Calculated properties

formula & space group & system & theory & result \\
\hline
Sr3SbBr3 & Pm-3m & - & GGA-PBEsol & min. optical phonon freq. at Γ (imag. as negative) 35.90 cm^-1; average electronic part of the relative permittivity 5.073; average κL at 300 K 1.873 W/mK; κl,avg (300 K, no isotope scattering) 1.880 W/mK; static refractive index n(0) averaged over directions 2.252; ne − no 0.000 \\
orthorhombic InGa2NAs2 & Imm2, #44 & under +2.25% shear between [100] and [001] & GGA-PBEsol & min. optical phonon freq. at Γ (imag. as negative) 54.40 cm^-1 \\
Sr3SSe2 & P-3m1 & +0.5% uniaxial strain along [1-100] & PET-MAD-S 1.6 (machine-learned potential) & min. optical phonon freq. at Γ (imag. as negative) 78.27 cm^-1 \\
HfAuCl6 & P-1 & - & r2SCAN+D3(BJ) & min. optical phonon freq. at Γ (imag. as negative) 60.13 cm^-1 \\